Simulation summary

Q: What does r2SCAN+rVV10 give for triclinic C12H16MoO7P (P-1)?
A: The hole mass (at 12° from a) is 17 m_e.

Q: What does r2SCAN give for monoclinic Fe5Co (C2/m)?
A: The mean Bader basin volume (Fe) is 11.5 Å³ and the mean Bader basin volume (Co) is 11.9 Å³.

Task: estimate the r2SCAN+U result for monoclinic Ba2CaCr2F14 (P2/c).
Answer: site moments (Cr) 1.58 μB

Task: estimate the r2SCAN+rVV10 result for trigonal Cm2SiCl2 (P-3m1).
Answer: net moment 0.00 μB per formula unit

Q: What does r2SCAN+rVV10 give for BiNb3Te3 (P63/m)?
A: The states at Fermi level with spin-orbit coupling is 0.33 per eV per atom.

Task: estimate the r2SCAN+rVV10 result for orthorhombic Pa2Se4Br (Ima2).
Answer: magnetisation 0.059 T and spin polarisation at Fermi level 100 %

Q: What does r2SCAN give for Ti2Mo2C3 (C2/m)?
A: The states at the Fermi level per eV per atom of its element (Ti 3d) is 0.71, the states at the Fermi level per eV per atom of its element (Mo 4d) is 0.66 and the states at the Fermi level per eV per atom of its element (C 2p) is 0.11.

Task: estimate the r2SCAN result for monoclinic Sr8Pd2In (C2/m).
Answer: states at the Fermi level 0.80 per eV per atom

Task: estimate the r2SCAN result for Li2PuF8 (C2/m).
Answer: hole mass (at 12° from a) 4.8 m_e, hole mass (along b) 9.5 m_e and hole mass (at 12° from the normal to the ab plane) 14 m_e

Q: What does r2SCAN+rVV10 give for monoclinic InGeF3 (Cm)?
A: The electron mass (along b) is 0.75 m_e, the electron mass (at 10° from [101]) is 0.85 m_e and the electron mass (at 23° from [10−1]) is 1.4 m_e.

Q: What does r2SCAN give for monoclinic NaAg2AlF8 (C2/m)?
A: The hole mass (along b) is 3.3 m_e and the hole mass (at 8° from the normal to the ab plane) is 12 m_e.

Task: estimate the r2SCAN+U result for Ni2FeGeO6 (P1).
Answer: gap slope with pressure 1.1 meV/GPa, computed gap slope with log volume -0.23 eV, computed least direct gap slope with log volume -0.39 eV, log moment slope with log volume 0.22 and hydrostatic bulk modulus 213 GPa